monoclinic GeSi₂O₆ (C2), uniaxially strained by +2.4% along [001] by GW (G0W0 from PBEsol) -> calculated band gap 7.8 eV
tetragonal YMoSi (P4/nmm), with the lattice vectors of YMnSi by r2SCAN -> density of states within about 0.2 eV of the Fermi level 0.861 states/eV per atom